Crystal, Case, Functional, Remark, Result
vitreous InGaZnO4, "reaction In-O + NH3 → In-NH2 + H-O of one molecule with one In-O bond, attack at the In of one InO6 unit, on a typical 2.19 Å bond whose leaving O is shared by 4 In at 108°, 112° and 139° to it", r²SCAN+rVV10, a learned potential made the glass, zero-point correction to the energy of the molecule beside the bond before it reacts (relative to the free gas and the empty glass) 0.16 eV
amorphous Si36F8O68 representing fluorosilicate glass (SiOF) with 7 at.% F, "reaction Si-O + HBr → Si-Br + H-O of one molecule with one Si-O bond, attack at the Si of one SiO4 unit, 1.62 Å bond taken as typical, leaving O shared by 2 Si with a bridging angle of 142°", r²SCAN+rVV10, the glass is a bond-switching model, zero-point correction to the energy of the molecule beside the bond before it reacts (relative to the free gas and the empty glass) 0.04 eV; zero-point correction to the reaction energy (from the free gas and the empty glass) 0.12 eV